Q: What does DFT-r2SCAN give for InRhBaGe [P4/nmm]?
A: The width of the energy range where the principal components of Re ε differ in sign is 0.27 eV and the mean imaginary part of the interband dielectric function from 800 to 2500 nm is 26.

Task: estimate the DFT-r2SCAN result for Au3PtLa2Ge4 [P-4m2].
Answer: width of the energy range where the principal components of Re ε differ in sign 0.00 eV and mean imaginary part of the interband dielectric function from 800 to 2500 nm 30

Q: What does r2SCAN+rVV10 give for Bi2Au [P-3m1]?
A: The width of the energy range where the principal components of Re ε differ in sign is 0.00 eV and the mean imaginary part of the interband dielectric function from 800 to 2500 nm is 68.

Task: estimate the r2SCAN+rVV10 result for Y6As3TeSe2 [C2/m].
Answer: width of the energy range where the principal components of Re ε differ in sign 0.00 eV and mean imaginary part of the interband dielectric function from 800 to 2500 nm 4.0

Q: What does DFT-r2SCAN give for In3Zr12Sc [P4/mmm]?
A: The width of the energy range where the principal components of Re ε differ in sign is 0.00 eV and the mean imaginary part of the interband dielectric function from 800 to 2500 nm is 53.

Q: What does DFT-r2SCAN give for Al3Zn2La3 [Cmcm]?
A: The width of the energy range where the principal components of Re ε differ in sign is 0.00 eV and the mean imaginary part of the interband dielectric function from 800 to 2500 nm is 41.

Task: estimate the DFT-r2SCAN result for AgSrF6 [R-3m].
Answer: width of the energy range where the principal components of Re ε differ in sign 0.22 eV and mean imaginary part of the interband dielectric function from 800 to 2500 nm 0.74

Q: What does DFT-r2SCAN give for Mg4AgZn3 [R-3m]?
A: The width of the energy range where the principal components of Re ε differ in sign is 0.00 eV and the mean imaginary part of the interband dielectric function from 800 to 2500 nm is 48.

Q: What does DFT-r2SCAN give for InAgSrBa [Amm2]?
A: The width of the energy range where the principal components of Re ε differ in sign is 0.00 eV and the mean imaginary part of the interband dielectric function from 800 to 2500 nm is 26.

Task: estimate the DFT-r2SCAN result for Sr2CaGa4 [Immm].
Answer: width of the energy range where the principal components of Re ε differ in sign 0.00 eV and mean imaginary part of the interband dielectric function from 800 to 2500 nm 20

Task: estimate the DFT-r2SCAN result for CrPdPt2 [P4/mmm].
Answer: width of the energy range where the principal components of Re ε differ in sign 0.00 eV and mean imaginary part of the interband dielectric function from 800 to 2500 nm 50

Q: What does DFT-r2SCAN give for PtPdGe2 [P-3m1]?
A: The width of the energy range where the principal components of Re ε differ in sign is 0.00 eV and the mean imaginary part of the interband dielectric function from 800 to 2500 nm is 24.

Task: estimate the DFT-r2SCAN result for In2Ag3SbSe6 [P-3m1].
Answer: width of the energy range where the principal components of Re ε differ in sign 0.08 eV and mean imaginary part of the interband dielectric function from 800 to 2500 nm 4.3

Q: What does DFT-r2SCAN give for LaAgHg [P-6m2]?
A: The width of the energy range where the principal components of Re ε differ in sign is 0.00 eV and the mean imaginary part of the interband dielectric function from 800 to 2500 nm is 44.

Q: What does DFT-r2SCAN give for BaMg4Ag2 [R-3m]?
A: The width of the energy range where the principal components of Re ε differ in sign is 0.00 eV and the mean imaginary part of the interband dielectric function from 800 to 2500 nm is 29.

Task: estimate the DFT-r2SCAN result for Ni2ZrScSb2 [I-42d].
Answer: width of the energy range where the principal components of Re ε differ in sign 0.00 eV and mean imaginary part of the interband dielectric function from 800 to 2500 nm 1.6

Q: What does DFT-r2SCAN give for AlGa2Mg5 [P6_3/mmc]?
A: The width of the energy range where the principal components of Re ε differ in sign is 0.00 eV and the mean imaginary part of the interband dielectric function from 800 to 2500 nm is 47.

Task: estimate the DFT-r2SCAN result for AlNbRu2 [P4/mmm].
Answer: width of the energy range where the principal components of Re ε differ in sign 0.00 eV and mean imaginary part of the interband dielectric function from 800 to 2500 nm 20

Task: estimate the DFT-r2SCAN result for Ga3Zn9La [C2/m].
Answer: width of the energy range where the principal components of Re ε differ in sign 0.00 eV and mean imaginary part of the interband dielectric function from 800 to 2500 nm 66

Task: estimate the DFT-r2SCAN result for PtAgAu6 [P4/mmm].
Answer: width of the energy range where the principal components of Re ε differ in sign 0.00 eV and mean imaginary part of the interband dielectric function from 800 to 2500 nm 31

Q: What does DFT-r2SCAN give for InAuBa2 [P2_1/m]?
A: The width of the energy range where the principal components of Re ε differ in sign is 0.00 eV and the mean imaginary part of the interband dielectric function from 800 to 2500 nm is 29.

Q: What does DFT-r2SCAN give for Pd5Ni2Mo [Pbam]?
A: The width of the energy range where the principal components of Re ε differ in sign is 0.00 eV and the mean imaginary part of the interband dielectric function from 800 to 2500 nm is 84.

Task: estimate the DFT-r2SCAN result for Sn11Ba3 [Immm].
Answer: width of the energy range where the principal components of Re ε differ in sign 0.00 eV and mean imaginary part of the interband dielectric function from 800 to 2500 nm 49

Q: What does DFT-r2SCAN give for SnGa4Pt3Ca2 [P-4m2]?
A: The width of the energy range where the principal components of Re ε differ in sign is 0.00 eV and the mean imaginary part of the interband dielectric function from 800 to 2500 nm is 35.